r2SCAN gives Sr₂BiAlO₆ (space group I4/m) an electrons per atom (filled shells, O 2p) of 5.2 and a band centre from the valence band top (filled shells, O 2p) of -1.89 eV.
r2SCAN gives CaIn₂TiO₆ (space group R3) an electrons per atom (filled shells, O 2p) of 5.0 and a band centre from the valence band top (filled shells, O 2p) of -1.75 eV.
r2SCAN predicts that La4In3Ge (space group Pmm2) has an electrons per atom (filled shells, In 5p) of 2.2, a band centre from the Fermi level (filled shells, In 5p) of -1.42 eV, an electrons per atom (filled shells, Ge 4s) of 1.4, a band centre from the Fermi level (filled shells, Ge 4s) of -8.13 eV, an electrons per atom (filled shells, Ge 4p) of 2.9 and a band centre from the Fermi level (filled shells, Ge 4p) of -1.92 eV.
r2SCAN gives Y₂Co₂SnSiC (space group Cm) an electrons per atom (filled shells, Y 4d) of 2.1, a band centre from the Fermi level (filled shells, Y 4d) of -2.83 eV, an electrons per atom (filled shells, Co 3d) of 7.9, a band centre from the Fermi level (filled shells, Co 3d) of -2.41 eV, an electrons per atom (filled shells, Sn 5s) of 1.3 and a band centre from the Fermi level (filled shells, Sn 5s) of -8.17 eV.
r2SCAN predicts that TiIrGa (space group P-62m) has an electrons per atom (filled shells, Ga 4p) of 2.5 and a band centre from the Fermi level (filled shells, Ga 4p) of -3.67 eV.
r2SCAN+rVV10 predicts that YMgSc₄Se₈ (space group R3m) has an electrons per atom (filled shells, Y 4d) of 1.8, an electrons per atom (filled shells, Sc 3d) of 1.6, an electrons per atom (filled shells, Se 4p) of 4.9 and a band centre from the Fermi level (filled shells, Se 4p) of -4.17 eV.
r2SCAN gives RbCoMnSe₃ (space group P2₁/m) an electrons per atom (filled shells, Rb 4p) of 6.0, a band centre from the Fermi level (filled shells, Rb 4p) of -11.68 eV, an electrons per atom (filled shells, Co 3d) of 7.5, a band centre from the Fermi level (filled shells, Co 3d) of -2.59 eV, an electrons per atom (filled shells, Mn 3d) of 5.3 and a band centre from the Fermi level (filled shells, Mn 3d) of -3.43 eV.
r2SCAN predicts that LaAs5 (space group P21/m) has an electrons per atom (filled shells, La 5d) of 1.9, a band centre from the valence band top (filled shells, La 5d) of -3.45 eV, an electrons per atom (filled shells, La 4f) of 0.2, a band centre from the valence band top (filled shells, La 4f) of -1.68 eV, an electrons per atom (filled shells, As 4s) of 1.7 and a band centre from the valence band top (filled shells, As 4s) of -11.21 eV.
r2SCAN gives Ca2PtGa2 (space group C2/m) an electrons per atom (filled shells, Pt 5d) of 9.1, a band centre from the Fermi level (filled shells, Pt 5d) of -3.45 eV, an electrons per atom (filled shells, Ga 4s) of 1.4, a band centre from the Fermi level (filled shells, Ga 4s) of -6.20 eV, an electrons per atom (filled shells, Ga 4p) of 2.7 and a band centre from the Fermi level (filled shells, Ga 4p) of -2.19 eV.
r2SCAN gives InPaV₂O₈ (space group I-4) an electrons per atom (filled shells, In 5s) of 0.5, a band centre from the valence band top (filled shells, In 5s) of -7.35 eV, an electrons per atom (filled shells, In 5p) of 0.7, a band centre from the valence band top (filled shells, In 5p) of -6.08 eV, an electrons per atom (filled shells, Pa 6d) of 1.5 and a band centre from the valence band top (filled shells, Pa 6d) of -6.12 eV.
r2SCAN+rVV10 gives CsTlTiI₆ (space group P312) an electrons per atom (filled shells, Cs 5p) of 6.0, a band centre from the valence band top (filled shells, Cs 5p) of -7.68 eV, an electrons per atom (filled shells, Tl 6s) of 1.9, a band centre from the valence band top (filled shells, Tl 6s) of -3.90 eV, an electrons per atom (filled shells, Tl 6p) of 1.0 and an electrons per atom (filled shells, Ti 3d) of 2.6.
r2SCAN gives Rh7Bi (space group Fm-3m) an electrons per atom (filled shells, Rh 4d) of 8.2, a band centre from the Fermi level (filled shells, Rh 4d) of -2.72 eV, an electrons per atom (filled shells, Bi 6s) of 1.6, a band centre from the Fermi level (filled shells, Bi 6s) of -11.95 eV, an electrons per atom (filled shells, Bi 6p) of 2.9 and a band centre from the Fermi level (filled shells, Bi 6p) of -5.22 eV.